DFT results

the gas-phase silylation reaction SiH₃N(CH₃)₂ + SiH₄ → Si₂H₆ + HN(CH₃)₂ was studied in ωB97M-V//ωB97X-D3(BJ) (remark: not checked against measurements), where its enthalpy of activation at 298 K (singlet pathway, from separated reactants) equals 173.9 kJ mol⁻¹.
Within ωB97M-V//ωB97X-D3(BJ), the gas-phase abstraction Pt(MeCp)(CH3)3 + H → Pt(MeCp)(CH2)(CH3)2 + H2 (remark: this method missed its lab check on activation energies) is found to have an activation enthalpy ΔH‡ at 298 K for the doublet pathway from isolated reactants of 26.9 kJ mol⁻¹.
the gas-phase reaction SiH3(OiPr) → SiH3(OH) + propene was studied in ωB97M-V//PBE0-D3(BJ) (remark: not checked against measurements), where its HTS − H_reactants at 298 K, single step equals 247.8 kJ mol⁻¹, its Gibbs free energy of activation at 298 K and 1 bar (one step) equals 246 kJ mol⁻¹, its Gibbs free energy of activation at 500 K and 1 bar (one step) equals 245 kJ mol⁻¹ and its Gibbs free energy of activation at 700 K and 1 bar (one step) equals 245 kJ mol⁻¹.
Within PBE0-D3(BJ)//ωB97X-D3(BJ), the gas-phase oxidative addition Ni(PF3)3 + HCl → NiHCl(PF3)3 (remark: the same calculation in ωB97M-V missed its lab check on activation energies) is found to have an enthalpy of activation at 298 K (singlet pathway, from separated reactants) of 1.1 kJ mol⁻¹.
Within r²SCAN+rVV10//PBE0-D3(BJ), the gas-phase reaction Al(CH3)2I → Al(CH2)I + CH4 (remark: the same calculation in ωB97M-V missed its lab check on main-group barriers) is found to have a transition-state enthalpy relative to reactants at 298 K, one step of 312.8 kJ mol⁻¹.
the gas-phase reaction InCl2(NEt2) → InCl2(NHEt) + C2H4 was studied in r²SCAN-D4//PBE0-D3(BJ) (remark: not checked against measurements; the program warned about an electronic state), where its HTS − H_reactants at 298 K, single step equals 234.9 kJ mol⁻¹.
Within r²SCAN-D4//PBE0-D3(BJ), the gas-phase reaction Ru(dmpd)2 → Ru(CH3C(CH2)CHC(CH2)CH2) + Hdmpd (Hdmpd: 2,4-dimethyl-1,3-pentadiene, dmpd: 2,4-dimethylpentadienyl) (remark: the same calculation in ωB97M-V missed its lab check on main-group barriers; the saddle lies below the separated products) is found to have a transition-state enthalpy relative to reactants at 298 K, one step of 239.2 kJ mol⁻¹.
Within CCSD(T)//ωB97X-D3(BJ), the reaction of In(CH₃)₃ with HCOOH to form In(HCOO)(CH₃)₂ and CH₄ in the gas phase (remark: the same calculation in ωB97M-V missed its lab check on activation energies; its basis overbinds saddles with such heavy atoms, so the barrier is probably too low) is found to have an enthalpy of activation at 298 K (singlet pathway, from separated reactants) of -31.6 kJ mol⁻¹.
vapor-phase HCl addition to OsO₄ producing OsO₃(OH)Cl was studied in PBE0-D3(BJ)//ωB97X-D3(BJ) (remark: not checked against measurements), where its enthalpy of activation at 298 K (singlet pathway, from separated reactants) equals 78.2 kJ mol⁻¹.
Within PBE0-D3(BJ)//ωB97X-D3(BJ), H + TaF₅ → HF + TaF₄ (abstraction, gas phase) (remark: the same calculation in ωB97M-V missed its lab check on activation energies; strong spin-orbit coupling is left out) is found to have an activation enthalpy ΔH‡ at 298 K for the doublet pathway from isolated reactants of 61.5 kJ mol⁻¹.
the gas-phase reaction Hf(NEtMe)4 + NH3 → Hf(NH2)(NEtMe)3 + HNEtMe was studied in PBE0-D3(BJ) (remark: not checked against measurements; the saddle lies below the separated products; the barrier from the reactants' complex may be much higher), where its one-step activation enthalpy at 298 K relative to the separated reactants equals 3.9 kJ mol⁻¹ and its single-step activation entropy from isolated reactants at T = 298 K, p = 1 bar equals -166 J/(mol K).
Within ωB97M-V//ωB97X-D3(BJ), the gas-phase protolysis NbBr5 + HI → NbBr4I + HBr (remark: this method missed its lab check on activation energies) is found to have an enthalpy of activation at 298 K (singlet pathway, from separated reactants) of 26.8 kJ mol⁻¹.
the gas-phase ligand exchange Co(tmeda)Cl2 + Si2H6 → CoH(tmeda)Cl + SiH3SiH2Cl (tmeda: tetramethylethylenediamine) was studied in r²SCAN-D4//ωB97X-D3(BJ) (remark: not checked against measurements; the saddle lies below the separated products), where its quartet-path enthalpy barrier at 298 K measured from the separated reactants equals 89.9 kJ mol⁻¹.
the gas-phase reaction ZnH(iPr) → ZnH2 + propene was studied in ωB97M(2)//PBE0-D3(BJ) (remark: not checked against measurements), where its HTS − H_reactants at 298 K, single step equals 185.8 kJ mol⁻¹.
Within PW6B95-D3(BJ)//ωB97X-D3(BJ), the gas-phase ligand exchange Ga(C2H5)3 + SiH2Cl2 → Ga(C2H5)2Cl + SiH2ClCH2CH3 (remark: not checked against measurements) is found to have an enthalpy of activation at 298 K (singlet pathway, from separated reactants) of 67.5 kJ mol⁻¹.
the gas-phase reaction Ti(NMe2)3(NiPr2) → Ti(NHiPr)(NMe2)3 + propene was studied in ωB97M-V//PBE0-D3(BJ) (remark: not checked against measurements), where its HTS − H_reactants at 298 K, single step equals 281.4 kJ mol⁻¹, its Gibbs free energy of activation at 298 K and 1 bar (one step) equals 283 kJ mol⁻¹, its Gibbs free energy of activation at 500 K and 1 bar (one step) equals 284 kJ mol⁻¹ and its Gibbs free energy of activation at 700 K and 1 bar (one step) equals 285 kJ mol⁻¹.
the gas-phase reaction Ir(iPr-amd)(chd) + H2 → IrH(chd) + HiPr-amd (chd: 1,3-cyclohexadiene, iPr-amd: N,N'-diisopropylacetamidinato) was studied in r²SCAN-D4//PBE0-D3(BJ) (remark: not checked against measurements; the saddle lies below the separated products; oxidative addition wasn't searched), where its one-step activation enthalpy at 298 K relative to the separated reactants equals 43.9 kJ mol⁻¹.
the gas-phase reaction P(nPr)3 → PH(nPr)2 + propene was studied in PBE0-D3(BJ) (remark: not checked against measurements), where its HTS − H_reactants at 298 K, single step equals 284.5 kJ mol⁻¹ and its entropy of activation at 298 K and 1 bar (one step) equals 8 J/(mol K).
the vapor-phase conversion of TiBr₄ and Si₂H₆ into TiHBr₃ and SiH₃SiH₂Br by exchange of ligands was studied in PBE0-D3(BJ)//ωB97X-D3(BJ) (remark: not checked against measurements), where its enthalpy of activation at 298 K (singlet pathway, from separated reactants) equals 100.8 kJ mol⁻¹.
the reaction of ZnCl₂ with HCOOH to form Zn(HCOO)Cl and HCl in the gas phase was studied in ωB97M-V//ωB97X-D3(BJ) (remark: this method missed its lab check on activation energies; the saddle lies below the separated products), where its enthalpy of activation at 298 K (singlet pathway, from separated reactants) equals 7.7 kJ mol⁻¹.
Within ωB97M-V//ωB97X-D3(BJ), H + RhCl₃ → HCl + RhCl₂ (abstraction, gas phase) (remark: this method missed its lab check on activation energies; a ground state's spin is unsure) is found to have an activation enthalpy ΔH‡ at 298 K for the doublet pathway from isolated reactants of -198.6 kJ mol⁻¹.
Within ωB97M-V//ωB97X-D3(BJ), the gas-phase oxidative addition Ir(CH2CHCH2)(CO)3 + H2O → IrH(CH2CHCH2)(OH)(CO)3 (remark: this method missed its lab check on activation energies) is found to have an enthalpy of activation at 298 K (singlet pathway, from separated reactants) of 187.4 kJ mol⁻¹.
Within r²SCAN-D4//PBE0-D3(BJ), the gas-phase reaction Si(nBu)Cl3 → SiHCl3 + C4H8 (C4H8: 1-butene) (remark: not checked against measurements) is found to have a HTS − H_reactants at 298 K, single step of 299.0 kJ mol⁻¹.
Within ωB97M-V//ωB97X-D3(BJ), the gas-phase protolysis CoCp(CO)2 + HCOOH → Co(HCOO)(CO)2 + CpH (remark: this method missed its lab check on activation energies) is found to have an enthalpy of activation at 298 K (singlet pathway, from separated reactants) of 146.9 kJ mol⁻¹.